Calculated properties

We ran PBE0-D3(BJ)/SMD//B3LYP-D4 on Si–N bond cleavage in the silicon nitride cluster model Si(NH$_2$)(OH)$_2$-NH$_2$ by HF with HCl in aqueous solution (microsolvated by 3 additional H2O, c(preassociated etchant) = 1 mol/L, associative path) (remark: this method missed its lab check) and found that its complexation free energy at 25 °C (reactant complex minus separated reactants) is -41.2 kJ/mol, its free energy of TS1 (Si–F formation with H transfer) relative to the isolated reactants at 25 °C is -15.0 kJ/mol, its relative free energy ΔG of the adduct IM1 at 25 °C (separated reactants taken as zero) is -61.0 kJ/mol, its free energy of the second transition state (2 hydrogen transfers) with respect to the isolated reactants at 25 °C is -50.0 kJ/mol, its G(INT2, adduct) − G(separated reactants) at 25 °C is -51.0 kJ/mol and its ΔG(TS3, 3 H transfers) vs. separated reactants at 25 °C is -47.8 kJ/mol.
We ran PBE0-D3(BJ)/SMD//B3LYP-D4 on the cleavage of the Si–Si bond in the Si cluster model SiH(SiH$_3$)$_2$-SiH$_3$ by aqueous F⁻ (no further explicit waters, etchant at 1 mol/L, associative path) (remark: this method missed its lab check; with so few waters the separated reactants lie too high, so the etchant seems too reactive) and found that its complexation free energy at 25 °C (reactant complex minus separated reactants) is 6.8 kJ/mol, its Gibbs free energy of the first transition state (Si-F bond formation) relative to the separated reactants at 25 °C is 8.0 kJ/mol, its free energy of the adduct intermediate relative to the isolated reactants at 25 °C is -21.3 kJ/mol and its ΔG$_{PC}$ relative to isolated reactants (T = 25 °C) is 35.0 kJ/mol.
We ran LC-ωPBE-D3(BJ)/SMD//B3LYP-D4 on the aqueous cleavage of the Si-N bond of Si(CH3)(NH2)2-NHSiH3 (a cluster model of SiCN) by HF with HCl (3 further explicit waters, etchant at 1 mol/L, its parts already together, associative path) (remark: this method missed its lab check) and found that its complexation free energy at 25 °C (reactant complex minus separated reactants) is -42.3 kJ/mol, its Gibbs free energy of the first transition state (Si-F bond formation) relative to the separated reactants at 25 °C is -28.0 kJ/mol, its relative free energy ΔG of the adduct IM1 at 25 °C (separated reactants taken as zero) is -104.5 kJ/mol, its G(INT2, adduct) − G(separated reactants) at 25 °C is -49.9 kJ/mol, its Gibbs free energy of the third intermediate (adduct) relative to the separated reactants at 25 °C is -86.8 kJ/mol and its ΔG$_{PC}$ relative to isolated reactants (T = 25 °C) is -137.0 kJ/mol.
We ran LC-ωPBE-D3(BJ)/SMD//B3LYP-D4 on the aqueous cleavage of the Si-Si bond of SiF3-SiH2PH2 (a cluster model of phosphorus-doped silicon) by water (3 further explicit waters, in pure water, associative path) (remark: this method missed its lab check) and found that its complexation free energy at 25 °C (reactant complex minus separated reactants) is 21.9 kJ/mol, its free energy of TS1 (Si–O formation with H transfer) relative to the isolated reactants at 25 °C is 49.4 kJ/mol, its free energy of the adduct intermediate relative to the isolated reactants at 25 °C is 8.0 kJ/mol, its ΔG(TS2) vs. separated reactants (Si-Si breaks, H transfer, 25 °C) is 103.4 kJ/mol and its ΔG$_{PC}$ relative to isolated reactants (T = 25 °C) is -82.3 kJ/mol.
When the wet-etch step in which aqueous F⁻ breaks the Si-Ge bond of the SiGe cluster model SiH$_2$(GeH$_3$)-GeH$_3$ (1 extra explicit H2O, etchant concentration 1 mol/L, stepwise via adduct) is calculated with ωB97M-V/C-PCM//B3LYP-D4 (remark: this method missed its lab check; with so few waters the separated reactants lie too high, so the etchant seems too reactive), the complexation free energy at 25 °C (reactant complex minus separated reactants) is 31.8 kJ/mol, the Gibbs free energy of the first transition state (Si-F bond formation) relative to the separated reactants at 25 °C is 27.1 kJ/mol, the relative free energy ΔG of the adduct IM1 at 25 °C (separated reactants taken as zero) is -1.5 kJ/mol, the Gibbs free energy of the second intermediate (bond cleaved, new group on the central atom) relative to the separated reactants at 25 °C is 21.9 kJ/mol, the relative Gibbs energy of IM3 at 25 °C (bond broken, new group bound to the center, separated reactants = 0) is 16.8 kJ/mol and the Gibbs free energy change at 25 °C from the separated reactants to transition state 4 (H-transfer step) is 28.2 kJ/mol.
We ran PBE0-D3(BJ)/SMD//B3LYP-D4 on the aqueous cleavage of the Sc-O bond of Sc(OH)2(H2O)-OSc(OH)2(H2O) (a cluster model of Sc2O3) by HF (3 further explicit waters, etchant at 1 mol/L, a path on which the metal first binds the new group) (remark: this method missed its lab check; includes the metal's uptake of water; the metal may hold too few waters; forms with a further bridge, which can be much lower, were left out) and found that its complexation free energy at 25 °C (reactant complex minus separated reactants) is -73.5 kJ/mol, its Gibbs free energy of the first transition state (Sc-F bond formation) relative to the separated reactants at 25 °C is -47.7 kJ/mol, its ΔG(INT) relative to isolated reactants (bond unbroken, new metal-bound group other than H₂O, T = 25 °C) is -98.7 kJ/mol and its G(TS2) − G(separated reactants) for the Sc–O bond-breaking step at 25 °C is -65.7 kJ/mol.
When the wet-etch step in which HF and H$_3$O⁺ in water jointly break the Ge-Si bond of the SiGe cluster model GeH(OH)$_2$-SiH$_3$ (microsolvated by 3 additional H2O, c(preassociated etchant) = 1 mol/L, associative path) is calculated with r²SCAN-D4/SMD//B3LYP-D4 (remark: this method missed its lab check), the complexation free energy at 25 °C (reactant complex minus separated reactants) is 8.4 kJ/mol, the Gibbs free energy of the first transition state (Ge-F bond formation and 2 H transfers) relative to the separated reactants at 25 °C is 31.6 kJ/mol, the free energy of the adduct intermediate relative to the isolated reactants at 25 °C is 5.9 kJ/mol, the free energy at 25 °C of the transition state TS2 for Ge–Si cleavage with 4-fold H transfer relative to the reactants at infinite separation is 161.1 kJ/mol and the ΔG$_{PC}$ relative to isolated reactants (T = 25 °C) is -9.8 kJ/mol.
We ran r²SCAN-D4/SMD//B3LYP-D4 on HF-induced splitting of Ga(OH)$_2$(H$_2$O)-NH$_2$ (GaN model cluster) at its Ga–N bond under aqueous conditions (microsolvated by 3 extra waters, 1 mol/L etchant, metal binds the entering ligand first) (remark: this method missed its lab check; includes the metal's uptake of water; the metal may hold too few waters) and found that its complexation free energy at 25 °C (reactant complex minus separated reactants) is 2.3 kJ/mol.